Computed values

MnRh4In3 (space group Im-3m)
functional: r²SCAN
E_form: -0.53 eV per atom

MnNi₄Zn₃ (space group No. 139)
functional: r²SCAN
E_form: -0.24 eV per atom

BiTa₃O₉ (space group No. 11)
functional: r2SCAN+rVV10
E_form: -2.82 eV per atom

La₃ScO₆ (space group No. 148)
functional: r2SCAN+rVV10
E_form: -3.77 eV per atom

Ti₄NbIn₃ (space group No. 123)
functional: r²SCAN
E_form: -0.22 eV per atom

MgZnS₂ (space group No. 33)
functional: HSEsol
E_form: -1.27 eV per atom

PbZr₂O₆ (space group No. 162)
functional: r²SCAN
E_form: -2.67 eV per atom

Mn₃Ga₂Al (space group No. 65)
functional: r²SCAN
E_form: -0.27 eV per atom

(C₅H₆N₅)₂Cl₂·H₂O (space group No. 13)
functional: HSE06+D3
E_form: -0.27 eV per atom

YBiSe₂ (space group No. 166)
functional: r2SCAN+rVV10
E_form: -1.29 eV per atom

Li3Ni2Al3 (space group P-62m)
functional: r²SCAN
E_form: -0.37 eV per atom

V5SiC2 (space group Immm)
functional: r²SCAN
E_form: -0.53 eV per atom